According to r²SCAN, yttrium orthotantalate (I-4m2) (+1.6% (001) biaxial strain) has a (001) out-of-plane strain of -1.857 %. At the GGA-PBE level, Mn2GaAl2Ge (P4mm) (+1.6% (001) biaxial strain) shows a (001) out-of-plane strain of -0.856 %. At the GGA-PBE level, Pb2TiMnO6 (P4/mmm) (+2% biaxial strain in the (001) plane) shows a (001) out-of-plane strain of -1.570 %. At the GGA-PBE level, chalcopyrite CGSe (I-42d) (+3% (001) biaxial strain) shows a (001) out-of-plane strain of -3.511 %. At the GGA-PBEsol level, Cu2ZnSnS4 (I-4) (+0.8% biaxial strain in the (001) plane) shows a (001) out-of-plane strain of -1.032 %. At the GGA-PBE level, Mn3Fe2Ni5 (P4/mmm) (-0.75% biaxial strain in the (001) plane) shows a (001) out-of-plane strain of 1.051 %. At the GGA-PBE level, AgCuO2 (C2/m) (-2% (001) biaxial strain) (remark: doubtful: the result may have an error that comes from the set-up or the analysis) shows a (001) out-of-plane strain of 3.500 %. At the GGA-PBEsol level, Sc5In2N7 (I4/mmm) (-2.25% biaxial strain in the (001) plane) shows a (001) out-of-plane strain of 1.620 %. According to GGA-PBE, NbVZn6 (P4/mmm) (-1.5% (001) biaxial strain) has a (001) out-of-plane strain of 1.488 %. According to GGA-PBE, K2HgTiTe4 (I-42m) (-4.5% (001) biaxial strain) has a (001) out-of-plane strain of 2.598 %. According to LDA, defect chalcopyrite CdAl2Te4 (I-4) (-3% (001) biaxial strain) has a (001) out-of-plane strain of 3.197 %. According to GGA-PBEsol, Nd2BiO2 (I4/mmm) (+1% (001) biaxial strain) has a (001) out-of-plane strain of -0.978 %. According to GGA-PBEsol, Pb2HfTiO6 (I4/m) (+0.8% (001) biaxial strain) has a (001) out-of-plane strain of -0.592 %. According to GGA-PBEsol, Al4P3As (I-42m) (-1% biaxial strain in the (001) plane) has a (001) out-of-plane strain of 1.020 %. According to r²SCAN, KLaSn2O6 (P4/mmm) (+3% (001) biaxial strain) has a (001) out-of-plane strain of -1.621 %. At the GGA-PBE level, Mn2PdZn (P4/mmm) (+2.4% (001) biaxial strain) (remark: not the ground state) shows a (001) out-of-plane strain of -3.088 %. At the GGA-PBEsol level, Ti2TaNbRu4 (P4/mmm) (+1.6% (001) biaxial strain) shows a (001) out-of-plane strain of -2.055 %. According to GGA-PBEsol, gamma-Nb4N3 (I4/mmm) (+2% biaxial strain in the (001) plane) has a (001) out-of-plane strain of -0.830 %. At the GGA-PBEsol level, CoPt2NiAl4 (Amm2) (+4.5% (001) biaxial strain) shows a (001) out-of-plane strain of -4.110 %. According to GGA-PBEsol, CoAgCuAl (I-4m2) (-1% biaxial strain in the (001) plane) has a (001) out-of-plane strain of 1.360 %. According to GGA-PBE, Y2ScInN4 (I-4m2) (+3% (001) biaxial strain) has a (001) out-of-plane strain of -2.044 %. At the GGA-PBE level, Ba2ZrTiO6 (P4/mmm) (-1% (001) biaxial strain) shows a (001) out-of-plane strain of 0.660 %. At the r²SCAN level, La2IrIn8 (P4/mmm) (+2.4% (001) biaxial strain) shows a (001) out-of-plane strain of -1.718 %. According to PBE+D3(BJ), Ge2CO2 (I-4m2) (-3% (001) biaxial strain) has a (001) out-of-plane strain of 4.404 %.